DFT results

| Crystal | Symmetry | Case | Theory | Remark | Isotropic ²⁷Al hyperfine coupling a [MHz] | Axial ²⁷Al hyperfine coupling b (A∥ = a + 2b) [MHz] |
|---|---|---|---|---|---|---|
| α-Al2O3 | R-3c | Mo_Al defect, charge 0, spin 3/2, about C3 symmetry, nucleus: Al with 6 O at 1.84 to 1.97 Å, 2.84 Å from the atom with the most spin, mean of 3 alike | r²SCAN on HSE06 geometries | the isotropic part lacks core polarization | 3.11 | 0.69 |
| wurtzite AlN | P6_3mc | Si_Al–V_Al pair, charge -1, spin 1/2, about C1 symmetry, nucleus: Al with 4 N at 1.87 to 1.90 Å, 1.87 Å from the atom with the most spin, the lower in isotropic coupling's size of 2 such | DD-PBE0 on HSE06 geometries | the isotropic part lacks core polarization | -28.3 | 1.29 |